First-principles data

Compound & Space group & System & Method & Remark & Result \\
\hline
stibnite antimony trisulfide & - & phosphorus atom occupying an antimony lattice site, on the 4c site with 6 S neighbours at a mean 2.84 Å & DFT-HSE06 & a lower state may be missing & q_max (stable charge states) 2 e \\
Ge4Se3S & P-1 & potassium atom occupying a germanium lattice site, an ordered alloy, on the 2i site with 1 S + 2 Se neighbours at a mean 2.53 Å & r²SCAN+rVV10 with HSE06 band edges & this method missed its lab check & q_max (stable charge states) 0.00 e; lowest stable charge state q -1 e \\
rhombohedral bismuth selenide & R-3m & hydrogen atom occupying a selenium lattice site, on the 6c site with 3 Bi neighbours at a mean 2.85 Å & r²SCAN+rVV10 with HSE06 band edges & this method missed its lab check & q_max (stable charge states) 1 e; lowest stable charge state q 0.00 e \\
indium antimonide & - & iridium atom occupying an indium lattice site & DD-RSH-CAM & this method missed its lab check & q_max (stable charge states) 1 e; lowest stable charge state q 0.00 e \\
Ge4SeS3 & P-1 & Er on Ge's site, an ordered alloy, on the 2i site with 3 S neighbours at a mean 2.44 Å & r²SCAN+rVV10 with HSE06 band edges & a further charge may be stable; this method missed its lab check & q_max (stable charge states) 1 e; lowest stable charge state q 0.00 e \\
wurtzite InN & P63mc & Li on In's site & DD-RSH-CAM & this method missed its lab check & q_max (stable charge states) 2 e; lowest stable charge state q 0.00 e \\
YAG (YAG) & Ia-3d & palladium interstitial & r²SCAN with HSE06 band edges & a lower state may be missing; a further charge may be stable; the carriers may be the host's own; a charge may not be stable & q_max (stable charge states) 4 e \\
rutile magnesium fluoride & - & bromine atom occupying a fluorine lattice site & r²SCAN with HSE06 band edges & the carriers may be the host's own; a charge may not be stable & q_max (stable charge states) 4 e \\
zinc-blende ZnSe & F-43m & Pd on Zn's site & r²SCAN with HSE06 band edges & - & q_max (stable charge states) 1 e; lowest stable charge state q -1 e \\
cubic dysprosium oxide & - & titanium interstitial & DFT-HSE06 & a lower state may be missing; this method missed its lab check & q_max (stable charge states) 4 e \\
tetragonal barium titanate & P4mm & bismuth atom occupying a barium lattice site & r²SCAN with HSE06 band edges & the perfect host is probably unstable at 0 K; a further charge may be stable & q_max (stable charge states) 1 e; lowest stable charge state q 0.00 e \\
wurtzite beryllium oxide & P63mc & iridium atom occupying a beryllium lattice site & DD-RSH-CAM & a further charge may be stable & q_max (stable charge states) 3 e; lowest stable charge state q -5 e \\
InAl3As4 (indium aluminum arsenide) & P-43m & hafnium atom occupying an aluminum lattice site, an ordered alloy & r²SCAN with HSE06 band edges & a further charge may be stable; this method missed its lab check & q_max (stable charge states) 1 e; lowest stable charge state q 0.00 e \\
In3AlAs4 (indium aluminum arsenide) & P-43m & niobium atom occupying an indium lattice site, an ordered alloy & r²SCAN+rVV10 with HSE06 band edges & a further charge may be stable; a charge may not be stable & q_max (stable charge states) 2 e \\
rhombohedral lithium niobate & R3c & iron atom occupying a lithium lattice site & DFT-HSE06 & the carriers may be the host's own; a charge may not be stable; a further charge may be stable; this method missed its lab check & q_max (stable charge states) 7 e \\
GaAl3P4 (gallium aluminum phosphide) & P-43m & lead atom occupying an aluminum lattice site, an ordered alloy & DD-RSH-CAM & a lower state may be missing; a further charge may be stable; this method missed its lab check & q_max (stable charge states) 1 e \\
ScAl7N8 (scandium aluminum nitride) & Cm & gold atom occupying an aluminum lattice site, an ordered alloy, on the 2a site with 4 N neighbours at a mean 1.91 Å & r²SCAN with HSE06 band edges & the carriers may be the host's own; a charge may not be stable & q_max (stable charge states) 2 e \\
cadmium telluride & - & molybdenum atom occupying a cadmium lattice site & DFT-HSE06 & - & q_max (stable charge states) 2 e; lowest stable charge state q 0.00 e \\
clausthalite (lead selenide) & - & aluminum atom occupying a lead lattice site & DD-RSH-CAM & this method missed its lab check & q_max (stable charge states) 1 e; lowest stable charge state q 0.00 e \\
2H-molybdenum diselenide & - & chromium interstitial & r²SCAN+rVV10 with HSE06 band edges & a lower state may be missing; a charge may not be stable; a further charge may be stable & q_max (stable charge states) 2 e \\
magnesium aluminate spinel & Fd-3m & cerium atom occupying a magnesium lattice site & DFT-HSE06 & not checked against measurements & q_max (stable charge states) 2 e; lowest stable charge state q 0.00 e \\
GaAlSb2 (gallium aluminum antimonide) & P-4m2 & rhenium atom occupying an aluminum lattice site, an ordered alloy & r²SCAN+rVV10 with HSE06 band edges & - & q_max (stable charge states) 1 e; lowest stable charge state q 0.00 e \\
Mg3CdTe4 (magnesium cadmium telluride) & P-43m & gadolinium atom occupying a cadmium lattice site, an ordered alloy & DD-RSH-CAM & a lower state may be missing; a further charge may be stable; this method missed its lab check & q_max (stable charge states) 1 e; lowest stable charge state q -1 e \\
cubic BAs & F-43m & Pt on B's site & r²SCAN with HSE06 band edges & - & q_max (stable charge states) 1 e; lowest stable charge state q -1 e \\